Simulation summary

- cubic In2Eu6NH (#225): r²SCAN+rVV10 Eu-5d N(EF) per eV per Eu atom 0.49, Eu-4f N(EF) per eV per Eu atom 1.05, In-5s N(EF) per eV per In atom 0.016, In-5p N(EF) per eV per In atom 0.98, N-2p N(EF) per eV per N atom 0.071, H-1s N(EF) per eV per H atom 0.004
- orthorhombic Al5Pt3Ca (#63): r2SCAN Ca-3d N(EF) per eV per Ca atom 0.35, Pt-5d N(EF) per eV per Pt atom 0.19, Al-3p N(EF) per eV per Al atom 0.32
- V6CoGe (Pm-3): r2SCAN V-3d N(EF) per eV per V atom 1.35, Co-3d N(EF) per eV per Co atom 0.72, Ge-4s N(EF) per eV per Ge atom 0.029, Ge-4p N(EF) per eV per Ge atom 0.17
- monoclinic Al2Ni8Si (#12): r2SCAN Ni-3d N(EF) per eV per Ni atom 0.86, Al-3p N(EF) per eV per Al atom 0.26, Si-3p N(EF) per eV per Si atom 0.28